Calculated properties

IrCuZn4Si2 [P-6m2] was studied in mBEEF, where its formation enthalpy equals -0.10 eV atom⁻¹. Within SCAN, NbNi2Mg [P4/mmm] is found to have a formation enthalpy of -0.15 eV atom⁻¹. Hf3TiCN3 [Pm-3m] was studied in OFR2, where its formation enthalpy equals -1.78 eV atom⁻¹. IrCu2Al [I4/mmm] was studied in DFT-PBEsol, where its formation enthalpy equals -0.23 eV atom⁻¹. Within HSE06+D3(BJ), Hf2TiSe6 [C2/m] (remark: doubtful: it includes the strain energy of another functional's geometry) is found to have a formation enthalpy of -1.43 eV atom⁻¹. Within WC, CsRb2PF6 [R3] (remark: doubtful: it includes the strain energy of another functional's geometry) is found to have a formation enthalpy of -2.47 eV atom⁻¹. KRhSe2 [R-3m] was studied in DFT (LDA), where its formation enthalpy equals -0.77 eV atom⁻¹. Sn2SSe3 [Pm] was studied in DFT (LDA) (remark: doubtful: it includes the strain energy of another functional's geometry), where its formation enthalpy equals -0.37 eV atom⁻¹. Within r²SCAN+SOC, BaSrLa2Pt8 [Immm] (remark: doubtful: it includes the strain energy of another functional's geometry) is found to have a formation enthalpy of -0.95 eV atom⁻¹. Within DFT-PBEsol, CsLaSSe [R3m] is found to have a formation enthalpy of -1.85 eV atom⁻¹. Within MACE-MPA-0 (machine-learned potential), Zr2PdSi2 [Immm] is found to have a formation enthalpy of -0.94 eV atom⁻¹. Y3AgAl3Si2 [P-62m] was studied in DFT-r2SCAN, where its formation enthalpy equals -0.65 eV atom⁻¹. Within OFR2, Zn7Sb [P-6m2] is found to have a formation enthalpy of 0.16 eV atom⁻¹. Within DFT-PBEsol, Bi4O7 [P-1] is found to have a formation enthalpy of -1.17 eV atom⁻¹. Al2PSb [R-3m] was studied in DFT (LDA) (remark: doubtful: it includes the strain energy of another functional's geometry), where its formation enthalpy equals -0.19 eV atom⁻¹. VPtS3Te [P3m1] was studied in r²SCAN+rVV10, where its formation enthalpy equals -0.65 eV atom⁻¹. ZrTaGa [P4/nmm] was studied in TM, where its formation enthalpy equals -0.46 eV atom⁻¹. cubic AuCaBi was studied in MS0, where its formation enthalpy equals -0.83 eV atom⁻¹. Within DFT-HSE06, MgCuAl [Imma] is found to have a formation enthalpy of -0.20 eV atom⁻¹. GeO2 [I4/m] was studied in r²SCAN+rVV10 (remark: doubtful: it includes the strain energy of another functional's geometry), where its formation enthalpy equals -1.81 eV atom⁻¹. In the lab, GeO2 (phase not stated) shows a formation enthalpy of -580 kJ/mol, or -2.004 eV/atom (298 K). Within DFT-r2SCAN, PtIr2Cu3 [P-6m2] is found to have a formation enthalpy of 0.04 eV atom⁻¹. Within DFT-r2SCAN, SrZn2In [F-43m] is found to have a formation enthalpy of -0.09 eV atom⁻¹. In3GaN2As2 [Amm2] was studied in DFT-PBEsol, where its formation enthalpy equals 0.07 eV atom⁻¹. Mn3Fe5 [R32] was studied in AM05 (remark: doubtful: it includes the strain energy of another functional's geometry), where its formation enthalpy equals 0.46 eV atom⁻¹.